First-principles data

Within r2SCAN, YAuAg (Cmcm) is found to have an electronic DOS in a window of about ±0.2 eV centered on the Fermi energy of 0.559 states/eV per atom, a polarization-averaged intraband plasma energy of 4.498 eV and an orientation-averaged ρλ product of 14.85 10⁻¹⁶ Ω m². Within PBEsol, PdRuF6 (R-3) (+1% biaxial strain in the (0001) plane, other dimensions held) (remark: doubtful: two programs disagree under PBEsol) is found to have an electronic DOS in a window of about ±0.2 eV centered on the Fermi energy of 0.788 states/eV per atom and a strain energy Es of 0.551 meV/atom. La4Al2O (#139) (lattice parameters set to La4Ga2O values) was studied in PBEsol, where its electronic DOS in a window of about ±0.2 eV centered on the Fermi energy equals 0.948 states/eV per atom. NbFe2 (I4/mmm) was studied in r2SCAN, where its electronic DOS in a window of about ±0.2 eV centered on the Fermi energy equals 0.566 states/eV per atom, its average electron speed at the Fermi level equals 4.362 10⁵ m/s, its electron spin polarization in an energy window around EF equals -4.12 % and its highest spin moment of any atom equals 2.415 Bohr magnetons.